First-principles data

Fe₁₃Ge₃ (Pm3̄m), arsenic dopant on a germanium site, 1 in 6
functional: PET-OMat-S (machine-learned potential)
ΔE_sub: 0.16 eV

SnGe2Si5 (P3m1), Co substituting for Si (site 4 of 10), 1 in 30
functional: r²SCAN+rVV10
ΔE_sub: 1.82 eV

LiNbO3-type ZnTiO₃, tantalum dopant on a titanium site, 1 in 14
functional: r²SCAN+D3(BJ)
ΔE_sub: 1.49 eV

CrN (I4/m), tungsten dopant on a chromium site, 1 in 12
functional: PBEsol
ΔE_sub: 0.72 eV

Cd₃Zn₃SSe₅ (P3m1), indium dopant on a cadmium site (site 3 of 3), 1 in 9
functional: PBEsol
ΔE_sub: 0.88 eV

Nb2WCN2 (P-6m2), S substituting for N, 1 in 8
functional: optB88-vdW
remark: doubtful: it includes the strain energy of another functional's geometry
ΔE_sub: 2.33 eV

Ca₂Pt₃PdAl₄ (P4̄m2), silver dopant on a platinum site (4-fold site), 1 in 12
functional: r²SCAN-L
remark: doubtful: it includes the strain energy of another functional's geometry
ΔE_sub: 2.02 eV

Sr₂HFCl₂ (P4̄m2), iodine dopant on a chlorine site, 1 in 16
functional: r²SCAN+SOC
ΔE_sub: 1.69 eV

Ti2AlN (P63/mmc), Bi substituting for Ti, 1 in 16
functional: r2SCAN
ΔE_sub: 5.46 eV

Ca2Pd3AuSi4 (P-4m2), Cu substituting for Au, 1 in 4
functional: PET-OMat-S (machine-learned potential)
ΔE_sub: 0.27 eV

Ga7AlN6P2 (Cm), S substituting for P (next to 1 Al and 3 Ga), 1 in 4
functional: r2SCAN
ΔE_sub: 0.01 eV

β-Ga2Se3 (Cc), Cu substituting for Ga (site 2 of 2), 1 in 12
functional: r2SCAN
ΔE_sub: 2.24 eV

VMo₂TaS₈ (Pmm2), chromium dopant on a molybdenum site (site 2 of 2), 1 in 4
functional: HSE06+D3(BJ)
remark: doubtful: the cells may be in different spin or electronic states, so their differences needn't come from the stated change
ΔE_sub: 0.81 eV

Ta₃Nb₃W₂C₄ (P3m1), lead dopant on a tantalum site (site 2 of 3), 1 in 12
functional: r2SCAN
ΔE_sub: 4.33 eV

Ga2Al4As5Sb (R3), Si substituting for Ga (next to 4 As), 1 in 8
functional: HSE06
remark: doubtful: it includes the strain energy of another functional's geometry
ΔE_sub: 2.00 eV

Ta₂NbSi₂ (P4/mbm), tungsten dopant on a niobium site, 1 in 6
functional: r2SCAN
ΔE_sub: 0.92 eV

purple plague (AuAl₂) (Fm3̄m), manganese dopant on an aluminum site, 1 in 16
functional: PBEsol
ΔE_sub: 1.41 eV

ThSiSe (I4/mmm), nickel dopant on a silicon site, 1 in 10
functional: PBEsol
remark: doubtful
ΔE_sub: 0.92 eV

Cu₂ZnGeTe₄ (I4̄), bromine dopant on a tellurium site, 1 in 16
functional: r2SCAN
ΔE_sub: 0.04 eV

wurtzite ZnSe (P6₃mc), beryllium dopant on a zinc site, 1 in 24
functional: PBEsol
ΔE_sub: -0.13 eV

KAuS₃ (C2/c), strontium dopant on a potassium site, 1 in 6
functional: MACE-MPA-0 (machine-learned potential)
remark: doubtful: it relaxed to a cell whose proportions differ from the given one's by over 8%
ΔE_sub: -1.24 eV

Ti₂ZnN MAX phase, carbon dopant on a nitrogen site, 1 in 8
functional: PBEsol
ΔE_sub: 2.05 eV

In₃GaNAs₃ (P1), lead dopant on a gallium site, 1 in 4
functional: r2SCAN
ΔE_sub: 1.30 eV

Lu2Au2In (P4/mbm), Cu substituting for Au, 1 in 12
functional: PBEsol
ΔE_sub: 1.07 eV

MgCu₂GeTe₄ (I4̄2m), cadmium dopant on a copper site, 1 in 8
functional: SevenNet-0 (machine-learned potential)
ΔE_sub: -0.62 eV

CdI2-type SiS₂, gold dopant on a silicon site, 1 in 9
functional: HSE06+D3(BJ)
ΔE_sub: 3.62 eV

TiIrCoAl (F4̄3m), ruthenium dopant on an iridium site, 1 in 8
functional: r²SCAN+rVV10
remark: doubtful: it includes the strain energy of another functional's geometry
ΔE_sub: 0.67 eV

K₂Na₂SeTe (P4mm), silver dopant on a sodium site, 1 in 8
functional: r2SCAN
ΔE_sub: 1.45 eV

V (Im3̄m), zinc on a lattice site, 1 in 32
functional: r2SCAN
ΔE_sub: 0.00 eV

anti-K2NiF4-type Ca₄Bi₂O, chlorine dopant on an oxygen site, 1 in 5
functional: PBEsol
ΔE_sub: 3.38 eV

Nb₃WMo₄ (P4/mmm), bismuth dopant on a tungsten site, 1 in 4
functional: PET-OMAD-S (machine-learned potential)
ΔE_sub: 2.48 eV

ζ′-Au₅Sn, lutetium dopant on a gold site (next to 10 Au and 2 Sn), 1 in 20
functional: MACE-MPA-0 (machine-learned potential)
ΔE_sub: -2.50 eV